Computed values

Formula, Symmetry, Case, Method, Result
AgBaSeF(101) slab, P4/nmm, "top layer Se, then AgF", r2SCAN meta-GGA, outer atoms move out from slab middle (Se) -0.08 Å
Cr2MoC(010) slab, Cmcm, "top layer C, then 2 Cr", r2SCAN meta-GGA, outer atoms move out from slab middle (C) -0.39 Å
ZnBaS2(101) slab, Pnma, "top layer Zn, then Ba", r2SCAN+rVV10, outer atoms move out from slab middle (Zn) -0.48 Å
C12H12Br3N2Sb(001) slab, P-1, "top layer Br, then HBr", r2SCAN+rVV10, outer atoms move out from slab middle (Br) -0.03 Å
vacancy-ordered double perovskite rubidium hexachloropalladate(331) slab, -, "top layer 2 Cl, then RbCl", r2SCAN+rVV10, outer atoms move out from slab middle (Cl) -0.04 Å
BaAu2Sn2, P4/nmm, "(112) surface, ending in AuSn over Ba2Au2Sn2", r2SCAN meta-GGA, outer atoms move out from slab middle (Au) -0.53 Å; outer atoms move out from slab middle (Sn) 0.09 Å
TaSnScO6(100) slab, P4_2nm, "top layer 3 O, then ScSnTa", r2SCAN meta-GGA, outer atoms move out from slab middle (O) 0.07 Å
ZnCaGe(10-10) slab, P6_3/mmc, "top layer a half layer of Ca, then ZnGe", r2SCAN meta-GGA, outer atoms move out from slab middle (Ca) -0.07 Å
Ti2BaAs2O(001) slab, P4/mmm, "top layer a half layer of Ba, then As", r2SCAN meta-GGA, outer atoms move out from slab middle (Ba) -0.57 Å
In5RhDy(100) slab, P4/mmm, "top layer a half layer of In, then DyRhIn2", r2SCAN meta-GGA, outer atoms move out from slab middle (In) 0.01 Å
ordered TiGe0.75Si0.25(100) slab, P2_1/m, "top layer Ti2GeSi, then 2 Ge", r2SCAN meta-GGA, outer atoms move out from slab middle (Ge) 0.06 Å; outer atoms move out from slab middle (Si) -0.03 Å; outer atoms move out from slab middle (Ti) -0.20 Å
Sr5Ge2P6(100) slab, Pbam, "top layer a half layer of Sr, then P", r2SCAN+rVV10, outer atoms move out from slab middle (Sr) -0.22 Å
Zn13Co(001) slab, C2/m, "top layer a half layer of Zn, then Zn and 2 Zn", r2SCAN meta-GGA, outer atoms move out from slab middle (Zn) -0.10 Å
NiAs2O6(10-12) slab, P-31m, "top layer O, then As", r2SCAN+U, outer atoms move out from slab middle (O) 0.10 Å
SrCu2Ge2, I4/mmm, "(001) surface, ending in half a plane of Sr over Ge", r2SCAN meta-GGA, outer atoms move out from slab middle (Sr) -0.23 Å
UNa2Te2O10(001) slab, C2/m, "top layer O, then Te", r2SCAN meta-GGA, outer atoms move out from slab middle (O) 0.62 Å
ErMoB4, Pbam, "(010) surface, ending in B over B and Er", r2SCAN meta-GGA, outer atoms move out from slab middle (B) -0.17 Å
CuAg2SbS4(101) slab, I-42m, "top layer a half layer of Cu, then S", r2SCAN meta-GGA, outer atoms move out from slab middle (Cu) -1.05 Å
UCr2Al20, Fd-3m, "(110) surface, ending in half a plane of CrAl over 2 Al", r2SCAN meta-GGA, outer atoms move out from slab middle (Cr) 0.01 Å; outer atoms move out from slab middle (Al) -0.32 Å
Pb3P2S8, P213, "(110) surface, ending in S over half a plane of Pb2S4, S, P, S, Pb, Pb and S", r2SCAN+rVV10, outer atoms move out from slab middle (S) 0.05 Å
ScCuOSe(101) slab, P4/nmm, "top layer Se, then CuO", r2SCAN meta-GGA, outer atoms move out from slab middle (Se) 0.20 Å
Sc4NiPt2Zn, R-3m, "(10-11) surface, ending in half a plane of Zn over Sc", r2SCAN meta-GGA, outer atoms move out from slab middle (Zn) -0.11 Å
Ga2Rh2La(112) slab, P4/nmm, "top layer RhGa, then La2Rh2Ga2", r2SCAN meta-GGA, outer atoms move out from slab middle (Rh) -0.44 Å; outer atoms move out from slab middle (Ga) -0.08 Å
CrB2F8(110) slab, C2/c, "top layer F, then 3 F", r2SCAN+U, outer atoms move out from slab middle (F) 0.89 Å
UTe4Br5(001) slab, P-1, "top layer Br, then Br and Br", r2SCAN+rVV10, outer atoms move out from slab middle (Br) -0.40 Å
α-molybdenum digermanide(102) slab, -, "top layer Ge, then Ge and Ge", r2SCAN meta-GGA, outer atoms move out from slab middle (Ge) -0.40 Å
C15H16AgN3O3S(010) slab, P-1, "top layer H (out of 3 H), then H, a half layer of C, C, 2 H, H, C, 2 H (out of 3 H) and C", r2SCAN+rVV10, outer atoms move out from slab middle (H) 0.02 Å
Ni2PrGe2(101) slab, I4/mmm, "top layer a half layer of Pr, then Ni", r2SCAN meta-GGA, outer atoms move out from slab middle (Pr) -0.27 Å
AlGa3Sr3(001) slab, C2/m, "top layer SrGa, then SrGa and Sr", r2SCAN meta-GGA, outer atoms move out from slab middle (Sr) 0.14 Å; outer atoms move out from slab middle (Ga) -0.27 Å
TiP-type hafnium phosphide(10-10) slab, -, "top layer P (out of Hf2P), then 2 Hf (out of Hf2P) and 2 P", r2SCAN meta-GGA, outer atoms move out from slab middle (P) -0.17 Å
TiFeCoGa, F-43m, "(110) surface, ending in TiFeCoGa over TiFeCoGa", r2SCAN meta-GGA, outer atoms move out from slab middle (Ti) -0.01 Å; outer atoms move out from slab middle (Fe) -0.11 Å; outer atoms move out from slab middle (Co) -0.12 Å; outer atoms move out from slab middle (Ga) 0.14 Å
B2S3, P21/c, "(101) surface, ending in S (out of BS) over B (out of BS), S, BS, B4S6, BS, S, BS, BS and S", r2SCAN+rVV10, outer atoms move out from slab middle (S) -0.03 Å